{"compound": "Sr2CaPd3As4", "space_group": "P-4m2", "method": "r2SCAN", "absorption cross section per particle volume (C_abs/V) for a small sphere immersed in water, 400 to 700 nm [μm²/μm³]": 22, "absorption cross section per particle volume (C_abs/V) for a small sphere immersed in water, 700 to 1350 nm [μm²/μm³]": 11}
{"compound": "Ta5Nb3", "space_group": "P4/mmm", "method": "r2SCAN", "absorption cross section per particle volume (C_abs/V) for a small sphere immersed in water, 400 to 700 nm [μm²/μm³]": 17, "absorption cross section per particle volume (C_abs/V) for a small sphere immersed in water, 700 to 1350 nm [μm²/μm³]": 4.0}
{"compound": "Sc₃Ru₂", "space_group": "I4/mmm", "method": "r2SCAN", "absorption cross section per particle volume (C_abs/V) for a small sphere immersed in water, 400 to 700 nm [μm²/μm³]": 15, "absorption cross section per particle volume (C_abs/V) for a small sphere immersed in water, 700 to 1350 nm [μm²/μm³]": 5.5}
{"compound": "CaScMg₄", "space_group": "C2/m", "method": "r2SCAN", "absorption cross section per particle volume (C_abs/V) for a small sphere immersed in water, 400 to 700 nm [μm²/μm³]": 20, "absorption cross section per particle volume (C_abs/V) for a small sphere immersed in water, 700 to 1350 nm [μm²/μm³]": 5.6}
{"compound": "LaRh2Ge2", "space_group": "I4/mmm", "method": "r2SCAN", "absorption cross section per particle volume (C_abs/V) for a small sphere immersed in water, 400 to 700 nm [μm²/μm³]": 17, "absorption cross section per particle volume (C_abs/V) for a small sphere immersed in water, 700 to 1350 nm [μm²/μm³]": 6.9}
{"compound": "CaMgGa4", "space_group": "Immm", "method": "r2SCAN", "absorption cross section per particle volume (C_abs/V) for a small sphere immersed in water, 400 to 700 nm [μm²/μm³]": 7.5, "absorption cross section per particle volume (C_abs/V) for a small sphere immersed in water, 700 to 1350 nm [μm²/μm³]": 3.5}
{"compound": "TaNb₆Sb", "space_group": "Amm2", "method": "r2SCAN", "absorption cross section per particle volume (C_abs/V) for a small sphere immersed in water, 400 to 700 nm [μm²/μm³]": 12, "absorption cross section per particle volume (C_abs/V) for a small sphere immersed in water, 700 to 1350 nm [μm²/μm³]": 3.5}
{"compound": "Ca₂Pt₂As", "space_group": "Immm", "method": "r2SCAN", "absorption cross section per particle volume (C_abs/V) for a small sphere immersed in water, 400 to 700 nm [μm²/μm³]": 18, "absorption cross section per particle volume (C_abs/V) for a small sphere immersed in water, 700 to 1350 nm [μm²/μm³]": 3.4}
{"compound": "Ni6Pd2N", "space_group": "Fm-3m", "method": "r2SCAN", "absorption cross section per particle volume (C_abs/V) for a small sphere immersed in water, 400 to 700 nm [μm²/μm³]": 16, "absorption cross section per particle volume (C_abs/V) for a small sphere immersed in water, 700 to 1350 nm [μm²/μm³]": 3.7}
{"compound": "CuAg₁₂In₃", "space_group": "P4/mmm", "method": "r2SCAN", "absorption cross section per particle volume (C_abs/V) for a small sphere immersed in water, 400 to 700 nm [μm²/μm³]": 23, "absorption cross section per particle volume (C_abs/V) for a small sphere immersed in water, 700 to 1350 nm [μm²/μm³]": 1.2}
{"compound": "SrNi₂Ge", "space_group": "P6₃/mmc", "method": "r2SCAN", "absorption cross section per particle volume (C_abs/V) for a small sphere immersed in water, 400 to 700 nm [μm²/μm³]": 28, "absorption cross section per particle volume (C_abs/V) for a small sphere immersed in water, 700 to 1350 nm [μm²/μm³]": 6.8}
{"compound": "TaV₂Mn₃", "space_group": "P4/mmm", "method": "r2SCAN", "absorption cross section per particle volume (C_abs/V) for a small sphere immersed in water, 400 to 700 nm [μm²/μm³]": 11, "absorption cross section per particle volume (C_abs/V) for a small sphere immersed in water, 700 to 1350 nm [μm²/μm³]": 3.7}
{"compound": "SrRh₂Si", "space_group": "P6₃/mmc", "method": "r2SCAN", "absorption cross section per particle volume (C_abs/V) for a small sphere immersed in water, 400 to 700 nm [μm²/μm³]": 22, "absorption cross section per particle volume (C_abs/V) for a small sphere immersed in water, 700 to 1350 nm [μm²/μm³]": 4.6}
{"compound": "BaPt₂Si₄", "space_group": "I4/mmm", "method": "r2SCAN", "absorption cross section per particle volume (C_abs/V) for a small sphere immersed in water, 400 to 700 nm [μm²/μm³]": 24, "absorption cross section per particle volume (C_abs/V) for a small sphere immersed in water, 700 to 1350 nm [μm²/μm³]": 5.7}
{"compound": "HfZrPd₃", "space_group": "C2/m", "method": "r2SCAN", "absorption cross section per particle volume (C_abs/V) for a small sphere immersed in water, 400 to 700 nm [μm²/μm³]": 13, "absorption cross section per particle volume (C_abs/V) for a small sphere immersed in water, 700 to 1350 nm [μm²/μm³]": 7.1}
{"compound": "Y₃RuPt₂", "space_group": "P4/mmm", "method": "r2SCAN", "absorption cross section per particle volume (C_abs/V) for a small sphere immersed in water, 400 to 700 nm [μm²/μm³]": 25, "absorption cross section per particle volume (C_abs/V) for a small sphere immersed in water, 700 to 1350 nm [μm²/μm³]": 5.0}
{"compound": "Mg₃Pd₇", "space_group": "C2/m", "method": "r2SCAN", "absorption cross section per particle volume (C_abs/V) for a small sphere immersed in water, 400 to 700 nm [μm²/μm³]": 19, "absorption cross section per particle volume (C_abs/V) for a small sphere immersed in water, 700 to 1350 nm [μm²/μm³]": 5.4}
{"compound": "Ca₂CuAs₂", "space_group": "C2/m", "method": "r2SCAN", "absorption cross section per particle volume (C_abs/V) for a small sphere immersed in water, 400 to 700 nm [μm²/μm³]": 9.6, "absorption cross section per particle volume (C_abs/V) for a small sphere immersed in water, 700 to 1350 nm [μm²/μm³]": 1.7}
{"compound": "Ba₂Au₂Ga", "space_group": "C2/m", "method": "r2SCAN", "absorption cross section per particle volume (C_abs/V) for a small sphere immersed in water, 400 to 700 nm [μm²/μm³]": 38, "absorption cross section per particle volume (C_abs/V) for a small sphere immersed in water, 700 to 1350 nm [μm²/μm³]": 6.6}
{"compound": "Ca₂Ag", "space_group": "C2/m", "method": "r2SCAN", "absorption cross section per particle volume (C_abs/V) for a small sphere immersed in water, 400 to 700 nm [μm²/μm³]": 66, "absorption cross section per particle volume (C_abs/V) for a small sphere immersed in water, 700 to 1350 nm [μm²/μm³]": 4.2}
{"compound": "La₆CuZn₅", "space_group": "Immm", "method": "r2SCAN", "absorption cross section per particle volume (C_abs/V) for a small sphere immersed in water, 400 to 700 nm [μm²/μm³]": 20, "absorption cross section per particle volume (C_abs/V) for a small sphere immersed in water, 700 to 1350 nm [μm²/μm³]": 5.3}
{"compound": "CrRu₃", "space_group": "P6₃/mmc", "method": "r2SCAN", "absorption cross section per particle volume (C_abs/V) for a small sphere immersed in water, 400 to 700 nm [μm²/μm³]": 5.5, "absorption cross section per particle volume (C_abs/V) for a small sphere immersed in water, 700 to 1350 nm [μm²/μm³]": 3.0}
{"compound": "Au₅InGe", "space_group": "P4/mmm", "method": "r2SCAN", "absorption cross section per particle volume (C_abs/V) for a small sphere immersed in water, 400 to 700 nm [μm²/μm³]": 19, "absorption cross section per particle volume (C_abs/V) for a small sphere immersed in water, 700 to 1350 nm [μm²/μm³]": 3.1}
{"compound": "ScPd₆In₈", "space_group": "R3̄", "method": "r2SCAN", "absorption cross section per particle volume (C_abs/V) for a small sphere immersed in water, 400 to 700 nm [μm²/μm³]": 14, "absorption cross section per particle volume (C_abs/V) for a small sphere immersed in water, 700 to 1350 nm [μm²/μm³]": 6.4}